1. monoclinic Ba2Y2Ni4Ir3 (C2/m, No. 12): r²SCAN formation energy -0.4 eV/atom
2. CaCu5-type ThCo5, spin polarisation off: r²SCAN calculated band gap 0.0 eV
3. monoclinic CaMg2Zn12GeF32(110) slab (C2, No. 5): r2SCAN+rVV10 surface energy 0.7 J/m2
4. orthorhombic LiBiO3 (Pnna, No. 52): r²SCAN magnetic moment 0.0 μB/atom
5. rhombohedral RbNaO (R-3m, No. 166): r2SCAN+rVV10 exfoliation energy 10.7 meV/Å²
6. Zr6Pd16In7 (Fm-3m): r²SCAN bulk modulus 138 GPa
7. Gd3Si6N11 (P4bm): r2SCAN+U ΔSCF, scaled to measurement estimated energy of Ce³⁺'s lowest 4f-5d absorption 2.47 eV
8. trigonal TiRu3Al2(11-20) slab (P-3m1, No. 164): r²SCAN (remark: on (11−20), next to Al, Ru and Ti) energy of N2's fragments side by side in r2SCAN -1.78 eV
9. orthorhombic Sc5PdGe2 (Cmcm, No. 63): r²SCAN formation energy -0.8 eV/atom
10. monoclinic Sn2OF2 (C2/m, No. 12): r2SCAN+rVV10 bulk modulus 26 GPa
11. Ni7Al2O10 (P-1): r2SCAN+U shear modulus 110 GPa, Young's modulus 277 GPa
12. Sc4GaTe3 (P2/c): r²SCAN volume 25 Å³/atom
13. triclinic Sr4W3O13 (P-1, No. 2): HSE06 calculated least direct gap 4.16 eV, calculated band gap with spin-orbit coupling 4.13 eV, density 5.89 g/cm³, energy above competing phases 35 meV/atom
14. Th3Tl5 (Cmcm), (110) surface: r2SCAN+rVV10 work function 3.8 eV
15. orthorhombic BiReO4 (Cmcm, No. 63): r²SCAN density 9.56 g/cm³, energy above competing phases 3 meV/atom, cohesive energy 5.11 eV/atom, states at Fermi level 0.19 per eV per atom
16. pyrochlore Pb2Re2O7: r²SCAN magnetic moment 0.4 μB/atom
17. orthorhombic Tb2ZnS4 (Pnma, No. 62): r²SCAN volume 24 Å³/atom
18. rhombohedral Sb2Se3 (R-3m, No. 166), spin polarisation off: r2SCAN+rVV10 calculated least direct gap 0.15 eV [observed: Sb2Se3 (Pnma): smallest direct gap 1.22 eV]
19. Sr3Ag2As3 (Immm): r²SCAN bulk modulus 50 GPa
20. trigonal RuPtSn2 (P-3m1, No. 164): r²SCAN magnetic moment 0.0 μB/atom
21. hexagonal CaNi2Rh3 (P6/mmm, No. 191): r²SCAN density 8.34 g/cm³, energy above competing phases 96 meV/atom, cohesive energy 4.75 eV/atom, states at Fermi level 1.04 per eV per atom
22. rhombohedral La4HfN5 (R-3m, No. 166): r²SCAN shear modulus 80 GPa, Young's modulus 204 GPa
23. tetragonal BeZnGe2As4 (P-42c, No. 112): HSE06 calculated band gap 0.4 eV
24. CuIn2AsSe2 (I-4m2), (001) surface: r2SCAN+rVV10 surface energy 0.4 J/m2
25. monoclinic CsTlSr2TiNb2O10 (Cc, No. 9): r²SCAN formation energy -2.9 eV/atom
26. monoclinic Nb5N6 (C2/m, No. 12): r²SCAN formation energy -1.2 eV/atom
27. tetragonal CsPt3Ga4(001) slab (P4/mmm, No. 123): r2SCAN+rVV10 surface energy 0.4 J/m2
28. monoclinic Ba2WO2N2 (C2/m, No. 12): r²SCAN density 6.54 g/cm³, energy above competing phases 23 meV/atom, cohesive energy 5.88 eV/atom
29. Al3BN4 (I-42m): r²SCAN magnetic moment 0.0 μB/atom
30. hexagonal CaMg2Te3 (P63/mmc, No. 194): HSE06 complexity factor of the holes in HSE06 1.2, hole mass in HSE06, in the lightest direction 0.41 mₑ, hole mass in HSE06, in the heaviest direction 0.98 mₑ, least vertical distance from the holes' band to the next, near its edge, in HSE06 0.00 eV, assured complexity factor of the holes in HSE06 1.2, assured density-of-states mass of the holes in HSE06 0.77 mₑ
31. Ca3HfP2Se2 (R-3m): r2SCAN+rVV10 volume 23 Å³/atom
32. perovskite KZnF3 (Pm-3m, No. 221): PBEsol, with faces that a learned potential relaxed and DFT didn't formation energy of a 5 nm particle, from slabs that a learned potential relaxed and DFT didn't -2.489 eV per atom